DFT results

The step along [1-11] on the (110) surface of MoSi2 (C11b structure, unreconstructed, one layer high, from the vicinal (2 1 -1) surface with terraces 5.9 Å wide, lowest-energy edge termination in PBEsol at midway chemical potentials, whose least coordinated atom is Si with 5 neighbours, stoichiometric) was studied in r2SCAN+rVV10 on rescaled PBEsol geometries (remark: such dipoles came out smaller than the few measured ones), where its step-induced dipole moment μ per edge repeat (μ > 0 lowers the work function) equals -0.298 D.
The densely packed step exposing a triangular microfacet (step B) on the (111) facet of nickel disilicide (NiSi2) (fluorite structure, unreconstructed, full Si-Ni-Si trilayer termination, stoichiometric single-layer step on vicinal (331), terrace width 7.7 Å, most stable edge in PBEsol at midpoint chemical potentials, lowest-coordinated edge atom 6-fold Ni) was studied in DFT-PBEsol (remark: such dipoles came out smaller than the few measured ones), where its step-induced dipole moment μ per edge repeat (μ > 0 lowers the work function) equals -0.138 D.
Within r2SCAN+rVV10 on rescaled PBEsol geometries, the step along [011] on the Al-ended (100) surface of RuAl (space group Pm-3m) (unreconstructed, one layer high, from the vicinal (6 -1 1) surface with terraces 12.6 Å wide, lowest-energy edge termination in PBEsol at midway chemical potentials, whose least coordinated atom is Al with 6 neighbours, stoichiometric) (remark: such dipoles came out smaller than the few measured ones) is found to have a step-induced dipole moment μ per edge repeat (μ > 0 lowers the work function) of -0.789 D.
Within LDA on rescaled PBEsol geometries, the [1-210] step (for a miscut toward (10-10)) on the (10-11) surface of ruthenium (Ru) (space group P6_3/mmc) (vicinal surface: (40-43), unreconstructed, step height: one layer, terrace width: 18.2 Å, terrace termination: short d_12, edge termination: 2nd lowest PBEsol energy, min. CN: 6 (Ru)) (remark: such dipoles came out smaller than the few measured ones) is found to have a step-induced dipole moment μ per edge repeat (μ > 0 lowers the work function) of 0.295 D.
The step running along the [1-10] direction on the (110) facet of nickel monoaluminide (NiAl) (space group Pm-3m) (unreconstructed monolayer-high step on vicinal (5 5 -1) with 14.3 Å wide terraces, second most favorable edge termination in PBEsol at the midpoint of the chemical potential range, 7-fold Ni as its least coordinated atom, Al-deficient by 0.5 atoms per step repeat compared with bulk plus terraces) was studied in r2SCAN+rVV10 on rescaled PBEsol geometries (remark: such dipoles came out smaller than the few measured ones), where its step-induced dipole moment μ per edge repeat (μ > 0 lowers the work function) equals 0.149 D.
The step along [3-31] on the (110) surface of WSi2 (C11b structure, unreconstructed, one layer high, from the vicinal (4 3 -3) surface with terraces 7.9 Å wide) was studied in RPBE on rescaled PBEsol geometries (remark: such dipoles came out smaller than the few measured ones), where its step-induced dipole moment μ per edge repeat (μ > 0 lowers the work function) equals 0.022 D.
The step along [1-10] on the (110) surface of W (space group Im-3m) (unreconstructed, one layer high, from the vicinal (9 9 -2) surface with terraces 14.2 Å wide) was studied in LDA on rescaled PBEsol geometries (remark: such dipoles came out smaller than the few measured ones), where its step-induced dipole moment μ per edge repeat (μ > 0 lowers the work function) equals 0.336 D.
The densely packed step exposing a triangular microfacet (step B) on the (111) facet of platinum (Pt) (space group Fm-3m) (unreconstructed, monatomic step, from vicinal (775), terrace width 15.2 Å) was studied in r2SCAN+rVV10 on rescaled PBEsol geometries (remark: run without spin, though a magnetic state lies lower; such dipoles came out smaller than the few measured ones), where its step-induced dipole moment μ per edge repeat (μ > 0 lowers the work function) equals 0.198 D.
The step along [011] on the (100) surface of Pb (space group Fm-3m) (unreconstructed, one layer high, from the vicinal (9 -1 1) surface with terraces 15.7 Å wide) was studied in RPBE on rescaled PBEsol geometries (remark: rough, as it depends on the slab's thickness; such dipoles came out smaller than the few measured ones), where its step-induced dipole moment μ per edge repeat (μ > 0 lowers the work function) equals 0.038 D.
Within DFT-PBEsol, the step running along the [001] direction on the (110) facet of copper (Cu) (space group Fm-3m) (unreconstructed, monatomic step, from vicinal (320), terrace width 6.3 Å) (remark: rough, as it depends on the slab's thickness; such dipoles came out smaller than the few measured ones) is found to have a step-induced dipole moment μ per edge repeat (μ > 0 lowers the work function) of 0.033 D.
The step running along the [1-10] direction on the (110) facet of molybdenum (Mo) (space group Im-3m) (unreconstructed, monatomic step, from vicinal (3 3 -2), terrace width 4.7 Å) was studied in r2SCAN+rVV10 on rescaled PBEsol geometries (remark: such dipoles came out smaller than the few measured ones), where its step-induced dipole moment μ per edge repeat (μ > 0 lowers the work function) equals 0.375 D.
Within DFT-PBEsol, the B step (close-packed, with a triangular microfacet) on the (111) surface of CoSi2 (fluorite structure, unreconstructed, terrace ending in a whole Si-Co-Si layer, one layer high, from the vicinal (331) surface with terraces 7.6 Å wide, third lowest-energy edge termination in PBEsol at midway chemical potentials, whose least coordinated atom is Co with 4 neighbours, with 1 fewer Si atom per period than the crystal and its terraces would have) (remark: such dipoles came out smaller than the few measured ones) is found to have a step-induced dipole moment μ per edge repeat (μ > 0 lowers the work function) of 0.398 D.
The A-type step on the (111) surface of iridium (Ir) (space group Fm-3m) (unreconstructed, monatomic step, from vicinal (557), terrace width 13.3 Å) was studied in RPBE on rescaled PBEsol geometries (remark: such dipoles came out smaller than the few measured ones), where its step-induced dipole moment μ per edge repeat (μ > 0 lowers the work function) equals 0.129 D.
Within LDA on rescaled PBEsol geometries, the A-type step on the (111) surface of scandium trialuminide (Al3Sc) (L12 structure, unreconstructed, one layer high, from the vicinal (223) surface with terraces 11.6 Å wide, lowest-energy edge termination in PBEsol at midway chemical potentials, whose least coordinated atom is Sc with 7 neighbours, with 0.33 more Sc atoms per period than the crystal and its terraces would have) (remark: such dipoles came out smaller than the few measured ones) is found to have a step-induced dipole moment μ per edge repeat (μ > 0 lowers the work function) of 0.514 D.
The type-B close-packed step edge with a triangular microfacet on the N-terminated (111) face of titanium nitride (TiN) (space group Fm-3m) (unreconstructed single-layer step, vicinal (331) surface, terrace width 6.0 Å, most stable edge termination in PBEsol at mid-range chemical potentials, lowest-coordinated atom 3-fold N, deficit of 0.67 N atoms per period relative to bulk plus terraces) was studied in DFT-PBEsol (remark: such dipoles came out smaller than the few measured ones), where its step-induced dipole moment μ per edge repeat (μ > 0 lowers the work function) equals 1.435 D.
The step running along the [1-10] direction on the (110) facet of tantalum (Ta) (space group Im-3m) (unreconstructed, monatomic step, from vicinal (7 7 -2), terrace width 11.5 Å) was studied in DFT-PBEsol (remark: such dipoles came out smaller than the few measured ones), where its step-induced dipole moment μ per edge repeat (μ > 0 lowers the work function) equals 0.601 D.
Within LDA on rescaled PBEsol geometries, the densely packed step exposing a triangular microfacet (step B) on the (111) facet of rhodium metal (Rh) (space group Fm-3m) (unreconstructed, monatomic step, from vicinal (331), terrace width 5.4 Å) (remark: such dipoles came out smaller than the few measured ones) is found to have a step-induced dipole moment μ per edge repeat (μ > 0 lowers the work function) of 0.167 D.